DFT results

Ni6TlAlN2 [P4/mmm, tetragonal] by PBE => electronic density of states near the Fermi level (within about 0.2 eV) 0.639 states/eV per atom
Si9C [Imm2, orthorhombic] by LDA => electronic density of states near the Fermi level (within about 0.2 eV) 0.039 states/eV per atom